Computed values

Crystal  Space group  Theory  Remark  Enthalpy of mixing ΔH_mix from the C2/m end members Sn6Se5 and Sn6Te5 [meV atom⁻¹]
SeSn6Te4  C2  AM05  doubtful: it includes the strain energy of another functional's geometry  0.512